Crystal & Case & Method & Remark & Excess stress per face along the cell's 5.09 Å edge (positive if tensile) [N/m] & Excess stress per face perpendicular to the cell's 5.09 Å edge (positive if tensile) [N/m] & Magnitude of the shear excess stress per face along the cell's 5.09 Å edge [N/m] \\
\hline
a free-standing (101) film of 6 cation layers cut from polar orthorhombic (Pmn21) HfO2 & indexed on a 3.4 × 5.1 × 3.8 Å cell, 1×2 cell, with 1 × (O²⁻ added on the positive face and O²⁻ taken off on the negative face) per 52 Å² cell & r²SCAN+rVV10 & not checked against measurements; includes the effect of the field from its faces' net charge; it may have no barrier to the lower form; only metastable & 0.55 & 3.82 & 0.31 \\